First-principles data

compound & symmetry & system & functional & remark & formation enthalpy [eV] & experimental value \\
\hline
hexagonal Mg$_{17}$La$_2$ & P6$_3$/mmc & point defect $\mathrm{Mg_{La}}$[0] (18-fold site), 38-atom cell, La-rich growth conditions & PBE & - & 1.69 & - \\
orthorhombic In$_4$Ga$_4$As$_7$Sb & Amm2 & point defect $\mathrm{V_{As}}$[0] (site 3 of 5), 32-atom cell, chemical potentials of the pure elements & PW91 & doubtful: it includes the strain energy of another functional's geometry & 2.19 & - \\
Bi$_2$In$_2$As$_3$Br$_3$ & - & point defect $\mathrm{V_{Br}}$[0] (site 3 of 3) in a sheet, 20-atom cell, chemical potentials of the pure elements & r2SCAN & doubtful: it includes the strain energy of another functional's geometry & 1.68 & - \\
trigonal Al$_8$Se$_5$S$_3$ & P3m1 & point defect $\mathrm{V_{Al}}$[0] (site 5 of 8), 48-atom cell, chemical potentials of the pure elements & PBE+D3(BJ) & - & 2.64 & - \\
triclinic AgZn$_2$InSe$_4$ & P1 & point defect $\mathrm{V_{Zn}}$[0] (site 1 of 2), 32-atom cell, chemical potentials of the pure elements & r2SCAN & doubtful: it includes the strain energy of another functional's geometry & 2.81 & - \\
monoclinic GeSi$_7$ & Pm & point defect $\mathrm{V_{Si}}$[0] (site 3 of 7), 32-atom cell, Ge-rich growth conditions & SevenNet-0 (machine-learned potential) & - & 2.00 & - \\
PtIn2 & Fm-3m & neutral Pt vacancy, 24-atom cell, In-rich & r2SCAN & - & 0.40 & - \\
orthorhombic Ga$_2$AsSb & Pmm2 & point defect $\mathrm{Sb_{As}}$[0] (site 2 of 2), 24-atom cell, chemical potentials of the pure elements & PW91 & doubtful: it includes the strain energy of another functional's geometry & 0.52 & - \\
B1 tantalum monocarbide & - & point defect $\mathrm{H_{i}}$[0], 32-atom cell, Ta-rich growth conditions & r2SCAN & doubtful & 2.04 & - \\
trigonal WMoSe$_3$Te & P3m1 & point defect $\mathrm{V_{Se}}$[0] (site 6 of 6), 36-atom cell, chemical potentials of the pure elements & SevenNet-l3i5+D3(BJ) (machine-learned potential) & - & 3.00 & - \\
tetragonal LaPd$_2$Ge$_2$ & I4/mmm & point defect $\mathrm{O_{i}}$[0], 25-atom cell, chemical potentials of the pure elements & SevenNet-l3i5 (machine-learned potential) & - & -1.89 & - \\
orthorhombic MgCdF$_4$ & Cmmm & point defect $\mathrm{V_{Cd}}$[0], +1.5% equibiaxial strain parallel to (010) ({110} of the underlying tetragonal lattice), 24-atom simulation cell, pure elements as reservoirs & PBEsol & doubtful & 8.00 & - \\
Ti₂OSSe & P6̄m2 & V_Ti× center (3-fold site), 30-atom cell, μi = μi(pure element) & r²SCAN+rVV10 & doubtful: it includes the strain energy of another functional's geometry & 2.56 & - \\
monoclinic HfTi$_3$Si$_4$ & Pm & point defect $\mathrm{V_{Ti}}$[0] (site 3 of 3), 32-atom cell, chemical potentials of the pure elements & revTPSS & doubtful: it includes the strain energy of another functional's geometry & 3.67 & - \\
hcp Ir & P63/mmc & neutral Ir vacancy, 36-atom cell, from the pure elements & MEAM (force field) & - & 3.42 & Ir (Fm-3m): vacancy formation energy = 1.97 eV \\
rhombohedral NiFe & R$\bar{3}$m & point defect $\mathrm{V_{Ni}}$[0], 32-atom cell, Ni-rich growth conditions & PBEsol & - & 2.14 & - \\
CdZnTe2 & P1 & neutral Zn vacancy (site 1 of 2), 32-atom cell, from the pure elements & PET-MAD-S 1.6+D3(BJ) (machine-learned potential) & - & 2.35 & - \\
rhombohedral Hf$_2$N$_2$ClBr & R3m & point defect $\mathrm{V_{Hf}}$[0] (site 2 of 2), 24-atom cell, chemical potentials of the pure elements & vdW-DF-C09 & doubtful: it includes the strain energy of another functional's geometry & 12.12 & - \\
zinc-blende GaP & F-43m & neutral Ga interstitial, 32-atom cell, P-rich & revPBE & doubtful: it includes the strain energy of another functional's geometry & 5.03 & - \\
monoclinic Sn$_2$Ge$_2$SSe$_3$ & Pm & point defect $\mathrm{V_{Se}}$[0] (site 3 of 6), 32-atom cell, chemical potentials of the pure elements & rVV10 & - & 2.27 & - \\
orthorhombic GaAl$_7$ & Cmmm & point defect $\mathrm{V_{Ga}}$[0], 32-atom cell, Ga-rich growth conditions & LDA & doubtful: it includes the strain energy of another functional's geometry & 0.60 & - \\
half-Heusler IrMnSb & F$\bar{4}$3m & point defect $\mathrm{Sb_{i}}$[0], 24-atom cell, chemical potentials of the pure elements & PET-OMat-S (machine-learned potential) & - & 0.69 & - \\
cuprite dicopper oxide & - & point defect $\mathrm{V_{Cu}}$[0], 24-atom cell, O-rich growth conditions & r²SCAN+D3(BJ) & - & -0.01 & - \\
CoAuAl3 & P3m1 & neutral Al vacancy (9-fold site), 30-atom cell, from the pure elements & LDA & - & 2.61 & - \\
monoclinic GaAl$_2$B$_3$N$_6$ & Cm & point defect $\mathrm{V_{Al}}$[0] (4-fold site), 36-atom cell, chemical potentials of the pure elements & SevenNet-0 (machine-learned potential) & doubtful: it includes the strain energy of another functional's geometry & 5.20 & - \\
HfPtSe4 & P-3m1 & neutral Hf-on-Pt antisite, 24-atom cell, from the pure elements & r2SCAN & doubtful: it includes the strain energy of another functional's geometry & -2.27 & - \\
trigonal SnSi$_4$C$_5$ & P3m1 & point defect $\mathrm{Li_{i}}$[0], 30-atom cell, chemical potentials of the pure elements & PBEsol & doubtful: it includes the strain energy of another functional's geometry & 1.57 & - \\
orthorhombic HfWTi$_2$O$_8$ & Cmm2 & point defect $\mathrm{V_{Ti}}$[0] (site 1 of 2), 24-atom cell, chemical potentials of the pure elements & PBEsol & doubtful & 4.38 & - \\
GeBi$_2$Te$_4$ & - & point defect $\mathrm{Ge_{Te}}$[0] (next to 6 Bi) in a sheet, supercell of 28 atoms at an in-plane biaxial strain of +3%, chemical potentials of the pure elements & PBE & - & 1.98 & - \\
triclinic TeSe$_5$ & P1 & point defect $\mathrm{Se_{i}}$[0], 30-atom cell, Te-rich growth conditions & revPBE+D3(BJ) & doubtful: it includes the strain energy of another functional's geometry & 0.22 & - \\
rhombohedral calcium cyanamide & R$\bar{3}$m & point defect $\mathrm{Cu_{i}}$[0], 52-atom cell, chemical potentials of the pure elements & SevenNet-l3i5 (machine-learned potential) & - & 1.90 & - \\
rhombohedral Al$_2$PAs & R3m & point defect $\mathrm{H_{i}}$[0], 28-atom cell, chemical potentials of the pure elements & PET-OMat-S (machine-learned potential) & - & 1.39 & - \\